Simulation summary

With DFT-PBEsol, we obtain for a (11-20)-oriented WC-type HfS surface (10.1 Å thick) an electron work function of 3.7 eV. Calculations on a 2D sheet of WNbSSe₃ [Pmn2₁, #31] (1 layer thick) with optB88-vdW (remark: doubtful) yield an electron work function of 5.8 eV. With DFT-PBEsol, we obtain for a (1 1 0)-oriented AuPdZr₄ surface [P4/mmm, #123] (9.3 Å thick) an electron work function of 3.8 eV. Calculations on a (1 1 0)-oriented Ag₂MgTeSe₄ surface [Imma, #74] (13.9 Å thick) with BLYP yield an electron work function of 4.5 eV. With DFT-PBEsol, we obtain for a (1 0 0)-oriented CuRhScSi₂ surface [I-4m2, #119] (7.7 Å thick) an electron work function of 4.3 eV. With hybrid DFT (HSE06), we obtain for the (100) surface of Au2AgIn [I-4m2] (8.2 Å film) an electron work function of 4.4 eV. Calculations on a (1 1 0)-oriented TaCs₂Br₆ surface [Fm-3m, #225] (15.1 Å thick) with hybrid DFT (HSE06) yield an electron work function of 3.8 eV. With HSEsol, we obtain for a (1 0 0)-oriented BiAgCsCl₆ surface [C2, #5] (10.7 Å thick) (remark: doubtful: the cells may differ in a second way, such as a distortion that only some of them made, so their differences needn't come from the stated change) an electron work function of 6.3 eV. With hybrid DFT (HSE06), we obtain for a (10-10) film of MgIr2Sn2 (about 12 Å thick (on the ordered crystal's own axes), with Pt for the outermost Ir) an electron work function of 4.7 eV. Calculations on a (1 0 1)-oriented CuCsF₃ surface [P4/mbm, #127] (8.4 Å thick) with DFT-PBEsol (remark: doubtful) yield an electron work function of 5.4 eV. With DFT (r2SCAN), we obtain for a (1 0 0)-oriented B11 AuTi surface [P4/nmm, #129] (9.9 Å thick) an electron work function of 3.7 eV. Calculations on the (101) surface of CaY4Pt5 [P4/mmm] (13.5 Å film) with DFT (r2SCAN) yield an electron work function of 3.7 eV. With HISS, we obtain for a (1 0 0)-oriented Cu₂Ag₂Co₃ surface [I4mm, #107] (6.6 Å thick) an electron work function of 4.2 eV. Calculations on a 2D sheet of Mo₂W₂NbS₁₀ [Cm, #8] (2L) with r²SCAN+D3(BJ) yield an electron work function of 6.0 eV. With DFT (r2SCAN), we obtain for a (10-11)-oriented Al₄CuIr₂ surface [R-3m, #166] (10.8 Å thick) an electron work function of 4.2 eV. With rev-vdW-DF2, we obtain for the (110) surface of TiTa4Nb5 [P4/mmm] (9.3 Å film) an electron work function of 4.9 eV.